Computed values

crystal & symmetry & case & theory & remark & p contribution to the site's PAW-sphere spin magnetisation [electrons] \\
\hline
monoclinic hafnium oxide & P21/c & P atom occupying a Hf lattice site, charge 0, spin 1/2, about C1 symmetry, nucleus: O with 3 Hf at 2.08 to 2.14 Å, 2.8 Å from the atom with the most spin & DFT-HSE06 & this charge is never the stable one & 0.032 \\
β-silicon nitride & - & H–B complex (H_i–B_Si), charge -1, spin 1/2, about C1 symmetry, nucleus: N with 3 Si at 1.73 to 1.76 Å, 2.46 Å from the atom with the most spin & DFT-HSE06 & this charge is never the stable one & 0.028 \\
alpha-Al2O3 & R-3c & C on Al's site next to a vacancy of Al, charge -1, spin 1/2, about C1 symmetry, nucleus: O with 3 Al at 1.87 to 1.94 Å, with the most spin & DFT-HSE06 & - & 0.643 \\
alpha-quartz silica & - & O–As complex (O_i–As_Si), charge 0, spin 1/2, about C1 symmetry, nucleus: O with 1 Si at 1.62 Å and 1 As at 1.78 Å, 2.2 Å from the atom with the most spin & DFT-HSE06 & - & 0.145 \\